Computed values

We ran PBEsol on Pt on Co's site in hcp Co (P63/mmc) (remark: the same calculation in RPBE missed its lab check) and found that its lowest eigenvalue of the elastic dipole tensor (positive for lattice expansion) is 8.4 eV, its intermediate eigenvalue of the elastic dipole tensor (positive for lattice expansion) is 9.1 eV and its largest principal value of the elastic dipole tensor (positive for lattice expansion) is 9.1 eV.

We ran RPBE-D3//r2SCAN+rVV10 on SiCl4 on α-quartz SiO2(0001) with 9.7 geminal silanols per nm² (intact molecule, surface coverage 0.70 nm^-2) (remark: the same calculation in r2SCAN+rVV10 missed its lab check) and found that its E_ads (negative for stable adsorption) is -0.31 eV.

We ran r2SCAN on a freestanding 1.11 nm (111) film of Ir (iridium) (Fm-3m, No. 225) (5 atomic layers thick, top surface covered by an ordered hydrogen overlayer at 7.8 atoms nm⁻², T = 300 K, current ∥ [10-1]) (remark: not checked against measurements; for the clean film: its moments are unsure) and found that its ballistic conductance normalised by that of the bare film for the same transport direction is 0.802.

When a Cl atom (in Cl2Ti; bonded to Ti) of reacted TiCl4 (split into Cl2Ti (on Mo and O) and 2 × Cl (on Mo)) on Mo(110)-(2×1)-O (θ = 1/2, 3-fold hollow sites) (surface coverage 0.89 nm⁻²) is calculated with RPBE ΔSCF on r2SCAN+rVV10 geometries (remark: its lab check passed, but had no case like this; other products may be lower), the Cl 2p3/2 XPS peak position on a Fermi-referenced binding-energy scale calibrated with one measured line is 198.40 eV.